DFT results

Nb3MoCN2 (Immm), (010) surface, 10.9 Å film / r2SCAN / calculated band gap: 0.00 eV
HfTi3Pd4In2Sb2 (C2) / r2SCAN+SOC / calculated band gap: 0.50 eV
NpS₂ (neptunium sulfide) (P4/nmm) / HISS / calculated band gap: 0.00 eV
ZrTa₂WC₄ (zirconium tantalum tungsten carbide) (R3m), (112̄0) face, 4.7 Å film / PBEsol / calculated band gap: 0.00 eV
Al₄InAs₄Sb (R3m), (112̄0) face, 8.3 Å film / HSE06 / calculated band gap: 1.62 eV
MnFeGe (manganese iron germanide) (Pmmn), (010) face, 7.5 Å film / PBEsol / calculated band gap: 0.00 eV
ScMo2Al2In2 (Imm2) / HISS / calculated band gap: 0.00 eV
intermetallic TaTiCu₃Ga (Amm2) / HSE06 / calculated band gap: 0.00 eV
ordered NaBr₀.₂I₀.₈ (I4/mmm) / HSE06 / calculated band gap: 4.65 eV
BeHg₂S₃ (beryllium mercury sulfide) (Cmc2₁) / r2SCAN / calculated band gap: 1.22 eV
BaLuAuTe₃ (barium lutetium gold telluride) (Cmcm) / HSE06 / calculated band gap: 1.11 eV
Ru₂YGeSi (I4mm), (100) face, 8.3 Å film / r2SCAN / calculated band gap: 0.00 eV
Mn₂Rh₃Ge (manganese rhodium germanide) (P3̄m1), (112̄0) face, 4.2 Å film / r2SCAN / calculated band gap: 0.00 eV
intermetallic Sr₂Sn (Pnma), (001) face, 15.0 Å film / HSE06 / calculated band gap: 0.42 eV
intermetallic Mg₄Pd₃Au (R3̄m), (112̄0) face, 11.2 Å film / r2SCAN / calculated band gap: 0.00 eV
ordered Sn₀.₂₅Si₀.₇₅Se₂ (C2) / HSE06 / calculated band gap: 2.68 eV